We ran DFT (PBE) on the (100) surface of rammelsbergite (NiAs2) (space group Pnnm) (9.5 Å film) and found that its vacuum work function is 4.7 eV.